Computed values

At the r2SCAN level, Hf4Fe4Ge7 (No. 139) shows a largest atomic moment of 2.24 μB, a magnetisation of 0.00 T, a size of the spin polarisation at Fermi level of 0.00 % and a lead of parallel spins over the best other order of -53 meV per magnetic atom.